First-principles data

With PBE+D3(BJ), we obtain for a two-dimensional crystal of Sb4Se3Te3 [No. 6] (3-layer slab) (remark: doubtful) a cleavage energy of 0.41 J/m².

Calculations on a sheet of β-GaS [P63/mmc] (4 layers) with PBE+D3(BJ) yield a cleavage energy of 0.30 J/m².

Calculations on a two-dimensional crystal of NbSe2 [No. 194] (2-layer slab) with PBE+D3(BJ) yield a cleavage energy of 0.66 J/m².

With PBE+D3(BJ), we obtain for a two-dimensional crystal of 3R-InSe (layer count 1) a cleavage energy of 0.30 J/m².

With PBE+D3(BJ), we obtain for a sheet of NbCoTe2 [P21/c] (1 layer) a cleavage energy of 0.66 J/m².

Calculations on a two-dimensional crystal of Hf2ZrSe6 [No. 12] (2-layer slab) with MACE-MPA-0+D3(BJ) (machine-learned potential) yield a cleavage energy of 0.46 J/m².

Calculations on a two-dimensional crystal of InGaSSe [No. 160] (2-layer slab) with PBE+D3(BJ) yield a cleavage energy of 0.32 J/m².

With PBE+D3(BJ), we obtain for a two-dimensional crystal of InS [No. 12] (5-layer slab) a cleavage energy of 0.59 J/m².

Calculations on a two-dimensional crystal of orthorhombic WTe2 (layer count 1) with PBE+D3(BJ) yield a cleavage energy of 0.57 J/m².

Calculations on a two-dimensional crystal of β-CdH2O2 (layer count 1) with optB88-vdW yield a cleavage energy of 0.60 J/m².

Calculations on a two-dimensional crystal of MnBi2Te4 [No. 166] (2-layer slab) with SevenNet-l3i5+D3(BJ) (machine-learned potential) yield a cleavage energy of 0.46 J/m².

Calculations on a two-dimensional crystal of TaS2 [No. 166] (3-layer slab) with PBE+D3(BJ) yield a cleavage energy of 0.55 J/m².